Computed values

K2PdS2 (Cmc21) / DFT (PBEsol) (remark: doubtful) / direction-averaged hole mass mh (harmonic mean): 1.450 mₑ
In₃GaSe₃S (R3m), P = 2 GPa / rVV10 (remark: without LO-TO splitting) / ω_max(Γ): 267 cm-1
YNi₄In (F4̄3m) / r2SCAN meta-GGA / V/N: 14.2 Å³ per atom
orthorhombic ZnGeN₂ (Pna2₁) / revPBE0 / calculated Eg^dir: 3.990 eV [measured: band gap = 3.3 eV (orthorhombic, direct)]
Na₃AgO₂ (Ibam) / r2SCAN meta-GGA / calculated energy band gap: 1.53 eV
In₂Ga₂As₃Sb (P3m1), biaxially strained by +0.5% in the (0001) plane / DFT-LDA / V/N: 26.5 Å³ per atom
TiNbSiGe (Pmm2) / HSE06 hybrid DFT (remark: doubtful) / density of states within about 0.2 eV of the Fermi energy: 0.417 states/eV per atom / mean Fermi speed: 5.982 10⁵ m/s
CaBi₂SnO₆ (R3), P = 6 GPa / AM05 / direction-averaged optical dielectric constant: 5.647 / directionally averaged long-wavelength refractive index: 2.376 / optical anisotropy Δn (ne − no): -0.088
CaLaAg₂As₂ (P3̄m1) / r2SCAN+SOC / density of states within about 0.2 eV of the Fermi energy: 0.347 states/eV per atom
Cu₂GaAlSe₄ (I4̄), strained +1.8% in shear between [110] and [001] / r2SCAN meta-GGA / frequency of the lowest Γ-point optical mode (negative values denote imaginary frequencies): 65.07 cm-1
CsBrF₂ (R3̄m) / DFT (PBEsol) / static dielectric constant ε0: 7.9
NaHHfF₆ (P1) / WC / calculated energy band gap: 7.34 eV
BiAlTe₃ (P2₁/m) / DFT (PBEsol) / transverse sound velocity vt of the polycrystalline aggregate: 1.522 km/s / Debye temperature (elastic): 161.0 K
NiAs-type SnCu (P63/mmc), +1.5% shear strain between [0001] and [11-20] / DFT-LDA / density of states within about 0.2 eV of the Fermi energy: 0.320 states/eV per atom / mean Fermi speed: 11.66 10⁵ m/s / strain-induced change in total energy: 0.706 meV atom⁻¹ / shearing stress: 0.874 GPa
Ti₂AlC MAX phase (P6₃/mmc) / DFT (PBEsol) / V/N: 13.6 Å³ per atom
Y₂VAsO₈ (I4̄m2) / r2SCAN meta-GGA / Hill-averaged shear modulus GH: 56.38 GPa / Hill-averaged Young's modulus: 149.2 GPa / highest Gamma-point phonon wavenumber of the calculated cell: 913.3 cm-1 / ΔE_mix vs. I41/amd YVO₄ and I41/amd YAsO₄: -0.228 meV atom⁻¹ / Poisson's ratio (Voigt–Reuss–Hill average): 0.323 / longitudinal sound speed in the polycrystalline material: 6.918 km/s
rhombohedral BaTiO₃, P = 15 GPa / SCAN0 / calculated Eg^dir: 4.476 eV [measured: BaTiO3 (tetragonal, P4mm) at ambient pressure: smallest direct gap = 3.13 eV (single crystal, 298 K, from k^2 extrapolation, optical absorption edge)]
KSrAs (F-43m) / DFT (PBEsol) (remark: without LO-TO splitting) / ω_max(Γ): 148 cm-1
C₃GeSi₆ (R3m) / SCAN+rVV10 / density of states within about 0.2 eV of the Fermi energy: 0.145 states/eV per atom
CuNi2Co (P4/mmm) / DFT (PBEsol) (remark: doubtful: the cell and its end members may not have kept one structure) / ΔE_mix vs. Pm3̄m Ni₃Co and Pm3̄m Cu₃Co: 28.15 meV atom⁻¹
HfTiNi₃W (R3m) / DFT-LDA / density of states within about 0.4 eV of the Fermi energy: 1.190 states/eV per atom
HgZn₄S₅ (I4̄), biaxially strained by +0.8% in the (001) plane / DFT (PBEsol) (remark: without LO-TO splitting) / ω_max(Γ): 323 cm-1
Ta₂NbRu₂Cu (P4mm) / PET-OMat-S (machine-learned potential) (remark: doubtful: it relaxed to a cell whose proportions differ from the given one's by over 8%) / second-order elastic constant C44: 82.39 GPa / Poisson's ratio (Voigt–Reuss–Hill average): 0.381 / longitudinal sound speed in the polycrystalline material: 4.773 km/s / transverse sound velocity vt of the polycrystalline aggregate: 2.090 km/s / Debye temperature (elastic): 280.4 K
Hf₂S (P6₃/mmc), biaxially strained by -1.2% in the (101̄0) plane / DFT (PBEsol) / V/N: 18.6 Å³ per atom
RuPd₃ (Pm3̄m) / DFT-LDA / frequency of the lowest Γ-point optical mode (negative values denote imaginary frequencies): 166.8 cm-1
Ag₄OSe (P4mm) / r2SCAN meta-GGA / V/N: 21.3 Å³ per atom
Ni₄SeO₃ (I4̄2m) / HSE06 hybrid DFT / ΔEf: -0.79 eV/atom
Sc₂MoB₆ (P6/mmm) / DFT (PBEsol) / bulk modulus: 242 GPa
PdGaO₂ (P6₃/mmc) / r2SCAN meta-GGA / calculated energy band gap: 0.00 eV
SiC (C2/m), [100] axis strained uniaxially by -3.6% / HSE06 hybrid DFT / calculated energy band gap: 0.77 eV [measured: unstrained SiC (α, P63mc): band gap = 2.99 eV (300 K)]
MgScY (I4mm) / DFT (PBEsol) / V/N: 25.6 Å³ per atom
K2NiF4-type Rb₂ZnF₄ / AK13 / direction-averaged optical dielectric constant: 2.043 / directionally averaged long-wavelength refractive index: 1.429 / optical anisotropy Δn (ne − no): -0.007